First-principles data

monoclinic HfO₂, S-for-O substitution complexed with a Si-for-Hf substitution (S_O–Si_Hf), charge +1, spin 1/2, on the O site with 4 Hf at a mean 2.20 Å, about C1 symmetry, nucleus: Si with 4 O at 1.66 to 1.83 Å and 1 S at 2.18 Å, part of the defect, 2.18 Å from the atom with the most spin by PBEsol on HSE06 geometries (remark: this charge is never the stable one) → local spin population from Voronoi analysis -0.004 electrons
alpha-Al2O3 (R-3c), Hf on Al's site next to Si on Al's site, charge +1, spin 1/2, about C3 symmetry, nucleus: Si with 3 O at 1.68 Å, part of the defect and with the most spin by HSE (remark: this charge is never the stable one) → local spin population from Voronoi analysis 0.421 electrons, s contribution to the site's PAW-sphere spin magnetisation 0.140 electrons, p-orbital spin population in the atom's PAW sphere 0.136 electrons, d-orbital spin population in the atom's PAW sphere 0.016 electrons
hexagonal La2O3 (P-3m1), F on O's site next to Hf on La's site, charge -1, spin 1/2, on the O site with 6 La at a mean 2.73 Å, about C1 symmetry, nucleus: La with 7 O at 2.30 to 2.90 Å, 3.7 Å from the atom with the most spin by DD-PBE0 on HSE06 geometries (remark: the cell is far too small for this state) → local spin population from Voronoi analysis 0.093 electrons
4H-SiC (P63mc), Al on Si's site next to Sc on Si's site, 4H polytype, charge -1, spin 1/2, on the hexagonal site of Si and the quasi-cubic site of Si, about Cs symmetry, nucleus: Sc with 4 C at 2.09 to 2.17 Å, part of the defect, 2.14 Å from the atom with the most spin by DD-PBE0 on HSE06 geometries → local spin population from Voronoi analysis 0.102 electrons
monoclinic ZrO₂, vanadium-for-Zr substitution, charge +2, spin 1/2, about C1 symmetry, nucleus: Zr with 7 O at 2.03 to 2.23 Å, 2.22 Å from the atom with the most spin by HSE (remark: a lower, rearranged state exists) → local spin population from Voronoi analysis -0.011 electrons, s contribution to the site's PAW-sphere spin magnetisation -0.002 electrons, p-orbital spin population in the atom's PAW sphere -0.001 electrons, d-orbital spin population in the atom's PAW sphere -0.008 electrons
diamond cubic Si (Fd-3m), Ag on Si's site, charge +1, spin 1, about Cs symmetry, nucleus: Si with 3 Si at 2.33 to 2.36 Å and 1 Ag at 2.47 Å, 4.12 Å from the atom with the most spin, mean of 2 alike by HSE (remark: the ground state is unsure) → local spin population from Voronoi analysis 0.280 electrons, s contribution to the site's PAW-sphere spin magnetisation 0.011 electrons, p-orbital spin population in the atom's PAW sphere 0.107 electrons, d-orbital spin population in the atom's PAW sphere 0.003 electrons
cubic GaP, Si-for-Ga substitution complexed with a Te-for-P substitution (Si_Ga–Te_P), charge +1, spin 1/2, about C3v symmetry, nucleus: P with 4 Ga at 2.36 to 2.37 Å, 5.88 Å from the atom with the most spin, mean of 6 alike by HSE (remark: this charge is never the stable one) → local spin population from Voronoi analysis 0.005 electrons, s contribution to the site's PAW-sphere spin magnetisation 0.001 electrons, p-orbital spin population in the atom's PAW sphere 0.001 electrons
wurtzite AlN (P63mc), Zr on Al's site next to a vacancy of N, charge -1, spin 1/2, about Cs symmetry, nucleus: Zr with 4 N at 2.12 to 2.86 Å, part of the defect and with the most spin by PBEsol on HSE06 geometries → local spin population from Voronoi analysis 0.328 electrons
ordered Hf₀.₅Zr₀.₅O₂ (Pc, no. 7), F-for-O substitution complexed with a Sc-for-Hf substitution (F_O–Sc_Hf), polar orthorhombic phase, Hf and Zr in alternate (001) planes, charge -1, spin 1/2, on the O site with 2 Hf and 1 Zr at a mean 2.11 Å, about C1 symmetry, nucleus: Hf with 7 O at 2.06 to 2.32 Å, 3.26 Å from the atom with the most spin by r²SCAN on HSE06 geometries → local spin population from Voronoi analysis 0.083 electrons
zinc-blende GaAs (F-43m), Ga on As's site next to S on As's site, charge 0, spin 1/2, about C1 symmetry, nucleus: Ga with 1 Ga at 2.38 Å, 2 As at 2.47 to 2.49 Å and 1 S at 2.52 Å, 2.38 Å from the atom with the most spin by PBEsol on HSE06 geometries (remark: sensitive to the k-mesh) → local spin population from Voronoi analysis 0.016 electrons
tetragonal SrTiO₃ (I4/mcm, no. 140), Ag-for-Ti substitution (Ag_Ti), charge -2, spin 1/2, about Ci symmetry, nucleus: Ag with 6 O at 2.07 to 2.24 Å, part of the defect and with the most spin by PBEsol on HSE06 geometries (remark: some of the distortion may be the host's own) → local spin population from Voronoi analysis 0.451 electrons
β-Si₃N₄ (P6₃/m, no. 176), Mg-for-Si substitution complexed with a P-for-Si substitution (Mg_Si–P_Si), charge 0, spin 1/2, about C1 symmetry, nucleus: Mg with 4 N at 1.92 to 2.00 Å, part of the defect, 2.0 Å from the atom with the most spin by HSE → local spin population from Voronoi analysis -0.001 electrons, s contribution to the site's PAW-sphere spin magnetisation -0.001 electrons, p-orbital spin population in the atom's PAW sphere -0.001 electrons
c-In₂O₃, Au-for-In substitution (Au_In), charge +1, spin 1/2, on the In site with 6 O at a mean 2.18 Å, about Ci symmetry, nucleus: Au with 6 O at 2.03 to 2.27 Å, part of the defect and with the most spin by HSE (remark: this charge is never the stable one) → local spin population from Voronoi analysis 0.379 electrons, s contribution to the site's PAW-sphere spin magnetisation 0.001 electrons, p-orbital spin population in the atom's PAW sphere -0.012 electrons, d-orbital spin population in the atom's PAW sphere 0.381 electrons